PBEsol run on Cu3Gd3Sb4 [I-43d], neutral V_Cu, supercell size: 40 atoms, reference: pure elements finished: E_f = 0.50 eV
LDA run on AgAu9In2 [P4/mmm], neutral Ag_Au (site 3 of 4), supercell size: 24 atoms, reference: pure elements (remark: doubtful: it includes the strain energy of another functional's geometry) finished: E_f = 0.00 eV
MACE-MPA-0 (machine-learned potential) run on In2Pd5Sc [I4/mmm], neutral Sc_In, supercell size: 32 atoms, reference: pure elements finished: E_f = -1.16 eV
PBEsol run on Ba4CaO12Sn3 [Im-3m], neutral C_i, supercell size: 40 atoms, reference: pure elements (remark: doubtful) finished: E_f = -5.02 eV